Computed values

Within GLLB-SC, As2Ge2Te5 [#164] (+1.2% biaxial strain in the (0001) plane) is found to have a calculated direct band gap of 0.617 eV.
hafnium tetrachloride [#13] (+2% uniaxial strain along [100]) was studied in HSE06@PBE, where its calculated direct band gap equals 5.466 eV.
TlAlF4 [C2/c] was studied in HSE06@PBE, where its calculated direct band gap equals 5.487 eV.
A two-dimensional (2D) nanosheet of germanium monosulfide was studied in PBEsol, where its calculated direct band gap equals 1.382 eV.
In2O3 [Pbca] was studied in PBEsol, where its calculated direct band gap equals 1.036 eV. When In2O3 (cubic, Ia-3) is measured, the band gap is 2.8 eV (direct).
Within HSEsol, lanthanum tantalate [#115] is found to have a calculated direct band gap of 4.065 eV.
CuPt-ordered AlAs2Ga (at 0.5 GPa) was studied in PBE0@PBE, where its calculated direct band gap equals 2.284 eV.
BaHfO6SrTi [#129] (-2.25% biaxial strain in the (001) plane) was studied in HSE06, where its calculated direct band gap equals 3.355 eV.